Computed values

The (110) surface of beta-HgS in F-43m (4.2 Å film) was studied in PBEsol+D3(BJ), where its ionisation energy equals 5.61 eV. Measurements on HgS (phase not stated) find an ionisation energy of 5.9 eV (photoelectric threshold).
the In$_3$AsSb$_2$(0 1 0) surface in No. 44 (6.9 Å thick) was studied in r2SCAN, where its ionisation energy equals 4.97 eV.
the MgZnSe$_2$(11-20) surface in No. 160 (6.1 Å thick) was studied in PBEsol, where its ionisation energy equals 5.83 eV.
Within HSE06@PBE, the wurtzite ZnSe(10-10) surface (10.3 Å thick) is found to have an ionisation energy of 6.31 eV. Experiment gives ZnSe (phase not stated) an ionisation energy of 6.82 eV (photothreshold).
the NaAgO(1 1 0) surface in No. 139 (13.2 Å thick) was studied in PBE+D3, where its ionisation energy equals 3.81 eV.
Within r2SCAN+rVV10, an ultrathin sheet of MoSeTe in No. 186 (1-layer) (remark: doubtful) is found to have an ionisation energy of 5.72 eV.
the CsTlClI(1 1 0) surface in No. 99 (14.1 Å thick) was studied in PBE, where its ionisation energy equals 5.04 eV.
Within LDA+U, the wurtzite CuCl(10-10) surface (6.6 Å thick) is found to have an ionisation energy of 6.53 eV.
the InAl$_2$N$_3$(11-20) surface in No. 156 (4.9 Å thick) was studied in LDA, where its ionisation energy equals 5.20 eV.
Within LDA, the Ga$_2$Al$_3$P$_5$(0 1 0) surface in No. 8 (7.7 Å thick) is found to have an ionisation energy of 5.78 eV.
Within LDA, the CdSiNSb(11-20) surface in No. 156 (5.9 Å thick) is found to have an ionisation energy of 5.12 eV.
Within WC, a (1 0 0)-oriented surface of stishovite (SiO$_2$) (6.3 Å thick) is found to have an ionisation energy of 8.61 eV. Experiment gives SiO2 (amorphous) an ionisation energy of 9.4 eV.